Simulation summary

LC-ωPBE-D3(BJ)/SMD//B3LYP-D4 gives Si-H cleavage by NH₂O⁻(aq) in Si(SiH₃)(OH)₂-H (cluster model for Si) (3 further explicit waters, etchant at 1 mol/L, associative path) (remark: this method missed its lab check) a Gibbs energy of the product complex relative to the separated reactants (25 °C) of -93.1 kJ/mol.

r2SCAN-D4/SMD//B3LYP-D4 predicts that the reaction of the OH⁻ anion with Si(GeH₃)(OH)F–GeH₃ (model compound for SiGe) that cleaves the Si–Ge linkage in water (3 further explicit waters, etchant at 1 mol/L, associative path) (remark: this method missed its lab check) has a Gibbs energy of the product complex relative to the separated reactants (25 °C) of -120.7 kJ/mol.

ωB97M-V/C-PCM//B3LYP-D4 predicts that Si–N bond cleavage in water of the SiON model cluster Si(OSiH₃)(NH₂)₂–NHSiH₃ by F⁻ accompanied by NH₄⁺ (3 further explicit waters, etchant at 1 mol/L, its parts already together, associative path) (remark: this method missed its lab check) has a Gibbs energy of the product complex relative to the separated reactants (25 °C) of -36.1 kJ/mol.

PBE0-D3(BJ)/SMD//B3LYP-D4 gives the attack of aqueous HF₂⁻, accompanied by NH₄⁺, that breaks the Ge–Ge bond of the Ge cluster model Ge(OH)₃-GeH₃ (3 further explicit waters, etchant at 1 mol/L, its parts already together, associative path) (remark: this method missed its lab check) a Gibbs energy of the product complex relative to the separated reactants (25 °C) of 5.8 kJ/mol.

ωB97M-V/C-PCM//B3LYP-D4 predicts that HF-induced splitting of SiF₃-OSiF₃ (SiO₂ model cluster) at its Si–O bond with H₃O⁺ as co-reactant under aqueous conditions (3 further explicit waters, etchant at 1 mol/L, its parts already together, associative path) (remark: this method missed its lab check) has a Gibbs energy of the product complex relative to the separated reactants (25 °C) of 46.3 kJ/mol.

ωB97M-V/C-PCM//B3LYP-D4 predicts that the aqueous cleavage of the Si-O bond of Si(OH)3-OAs(OH)2 (a cluster model of arsenic-doped oxide) by HF with HCl (3 further explicit waters, etchant at 1 mol/L, its parts already together, associative path) (remark: this method missed its lab check) has a Gibbs energy of the product complex relative to the separated reactants (25 °C) of -7.2 kJ/mol.

r2SCAN-D4/SMD//B3LYP-D4 predicts that the aqueous cleavage of the Si-O bond of Si(OSiH3)F2-OSiH3 (a cluster model of SiO2) by water (2 further explicit waters, in pure water, associative path) (remark: this method missed its lab check) has a Gibbs energy of the product complex relative to the separated reactants (25 °C) of 22.3 kJ/mol.

LC-ωPBE-D3(BJ)/SMD//B3LYP-D4 gives the aqueous cleavage of the Si-O bond of Si(OSiH3)(OH)2-OSiH3 (a cluster model of SiO2) by H3PO4 (1 further explicit water, etchant at 1 mol/L, associative path) (remark: this method missed its lab check) a Gibbs energy of the product complex relative to the separated reactants (25 °C) of 25.7 kJ/mol.

ωB97M-V/C-PCM//B3LYP-D4 gives the aqueous cleavage of the Y-O bond of YF2(H2O)-OY(OH)2(H2O) (a cluster model of Y2O3) by H2O2 (keeping its O-O bond) (3 further explicit waters, etchant at 1 mol/L, a path on which the metal first binds the new group) (remark: this method missed its lab check; includes the metal's uptake of water; the metal may hold too few waters; forms with a further bridge, which can be much lower, were left out) a Gibbs energy of the product complex relative to the separated reactants (25 °C) of -125.0 kJ/mol.